DFT results

At the MACE-MPA-0 (machine-learned potential) level, Li5AgCu4 (Cmmm) shows a lowest zone-center optical phonon frequency (negative if imaginary) of 62.41 cm^-1.
According to PET-MAD-S 1.6 (machine-learned potential), ZrTaSi (I4/mmm, No. 139) (+3% shear, axes [001] and [100]) has a lowest zone-center optical phonon frequency (negative if imaginary) of 132.9 cm^-1.
At the r²SCAN level, strontium titanate (P2<sub>1</sub>/m, No. 11) ([001] axis strained uniaxially by +3%) shows a lowest zone-center optical phonon frequency (negative if imaginary) of 60.98 cm^-1, a mean clamped-ion dielectric constant of 3.327 and a static refractive index n(0) averaged over directions of 1.824. In experiments on unstrained SrTiO3 (Pm-3m), the electronic permittivity is 6.1 (from refractive index squared) and the refractive index is 2.49 (average index).
At the r²SCAN level, Ba2Ga3Si (P6/mmm) (-1% biaxial strain in the (11-20) plane) shows a lowest zone-center optical phonon frequency (negative if imaginary) of 64.28 cm^-1.
According to PBEsol, Ni<sub>2</sub>AuIn<sub>3</sub> (Cmmm, No. 65) has a lowest zone-center optical phonon frequency (negative if imaginary) of 61.26 cm^-1, an electron-phonon mass enhancement parameter λ of 0.268 and an electronic MFP λ<sub>e</sub> (T = 300 K) of 11.26 nm.
According to r2SCAN+D3(BJ), Sb<sub>2</sub>AsS<sub>2</sub> (C2/m, No. 12) (at 1 gigapascals) has a lowest zone-center optical phonon frequency (negative if imaginary) of 31.08 cm^-1.
At the r²SCAN level, CdZn<sub>2</sub>Se<sub>3</sub> (Imm2, No. 44) (at 1 gigapascals) shows a lowest zone-center optical phonon frequency (negative if imaginary) of 49.76 cm^-1, a mean clamped-ion dielectric constant of 6.469 and a static refractive index n(0) averaged over directions of 2.543.
According to PBEsol, Sc<sub>2</sub>SiSe (R-3m, No. 166) has a lowest zone-center optical phonon frequency (negative if imaginary) of 178.4 cm^-1.
According to HSE06, Sc<sub>3</sub>Sb (Pm-3n, No. 223) has a lowest zone-center optical phonon frequency (negative if imaginary) of 87.45 cm^-1.
At the r2SCAN+D3(BJ) level, GeNH<sub>6</sub>F (R3m, No. 160) shows a lowest zone-center optical phonon frequency (negative if imaginary) of -233.7 cm^-1.
At the MACE-MPA-0 (machine-learned potential) level, Hf4AuC2S (P-6m2) shows a lowest zone-center optical phonon frequency (negative if imaginary) of 50.91 cm^-1.
At the PET-MAD-S 1.6 (machine-learned potential) level, Ga<sub>2</sub>At<sub>3</sub> (I4<sub>1</sub>/amd, No. 141) (+0.75% isotropic strain within the (110) plane) shows a lowest zone-center optical phonon frequency (negative if imaginary) of -40.23 cm^-1.
According to PBEsol, Ba<sub>2</sub>Rh<sub>2</sub>Zn (R-3m, No. 166) (-0.8% isotropic strain within the (0001) plane) has a lowest zone-center optical phonon frequency (negative if imaginary) of 28.18 cm^-1.
At the HSE06+D3 level, AsF3 (Cmcm) shows a lowest zone-center optical phonon frequency (negative if imaginary) of -303.3 cm^-1.
At the r²SCAN level, Cd<sub>2</sub>Zn<sub>3</sub>S<sub>2</sub>Se<sub>3</sub> (R3m, No. 160) (+2% isotropic strain within the (11-20) plane) shows a lowest zone-center optical phonon frequency (negative if imaginary) of 30.83 cm^-1.
At the HSE06+D3 level, boron tribromide (P6<sub>3</sub>/m, No. 176) (at 1 gigapascals) shows a lowest zone-center optical phonon frequency (negative if imaginary) of 29.96 cm^-1.
At the HSEsol level, damiaoite (PtIn<sub>2</sub>) (+4.5% shear, axes [110] and [001]) shows a lowest zone-center optical phonon frequency (negative if imaginary) of 136.5 cm^-1.
At the r²SCAN level, CuAg<sub>2</sub>In (I4/mmm, No. 139) shows a lowest zone-center optical phonon frequency (negative if imaginary) of 81.20 cm^-1.
According to PET-OMAD-S (machine-learned potential), BaCa3Zn4Ge4 (C2/m) (-1.6% uniaxial strain along [001]) has a lowest zone-center optical phonon frequency (negative if imaginary) of 53.67 cm^-1.
According to PBEsol, KO<sub>3</sub>Cl phase II (R3m, No. 160) has a lowest zone-center optical phonon frequency (negative if imaginary) of 96.60 cm^-1.
According to PBEsol, Mg2GeO4 (Fd-3m) (-3% uniaxial strain along [001]) has a lowest zone-center optical phonon frequency (negative if imaginary) of 192.3 cm^-1.
According to r²SCAN, YTaN<sub>2</sub> (P6<sub>3</sub>/mmc, No. 194) has a lowest zone-center optical phonon frequency (negative if imaginary) of 97.63 cm^-1.
According to MACE-MPA-0 (machine-learned potential), HfMoSn<sub>2</sub>S<sub>8</sub> (C2/m, No. 12) has a lowest zone-center optical phonon frequency (negative if imaginary) of -31.59 cm^-1.
According to PBEsol, Sc<sub>3</sub>NiCu<sub>2</sub> (Cmmm, No. 65) (biaxially strained by +3% in the (001) plane, cell otherwise fixed) has a lowest zone-center optical phonon frequency (negative if imaginary) of 36.50 cm^-1.